Simulation summary

compound; symmetry; method; remark; enthalpy of formation [eV/atom]; measured
MnB4; P2_1/c, monoclinic; MS2; -; -0.23; -
Ag3CuS2; I41/amd; BLYP; it relaxed far from the starting structure; -0.11; -
monoclinic W18O49; -; PBE; -; -2.15; formation enthalpy = -13800 kJ/mol (monoclinic)
Pb2O3; P2_1/c, monoclinic; PBE0; -; -0.90; formation enthalpy = -491.7 kJ/mol (298 K)
monoclinic Cu2GeS3; Cc; revTPSS; -; -0.22; formation enthalpy = -0.3691 eV/atom (298 K, EMF)
δ-AlO(OH); Pmn2_1, orthorhombic; PBE+D3; -; -2.33; Al2O3(H2O) (boehmite, Cmcm): formation enthalpy = -1974.8 kJ/mol, or -2.5584 eV/atom (298 K)
ZnSeO3; Pbca, orthorhombic; r²SCAN; -; -1.20; ZnSeO3 (phase not stated): formation enthalpy = -155.9 kcal/mol (298 K)
cubic perovskite CsCaCl3; -; vdW-DF-cx; -; -2.49; -
enargite-type Cu3PS4; -; PBE; -; -0.28; -
CeSi; Pnma, orthorhombic; vdW-DF3-opt2; -; -0.62; -
C15 CePt2; -; BLYP; -; -1.09; -
dimorphite (As4S3); Pnma; vdW-DF-cx; -; -0.09; -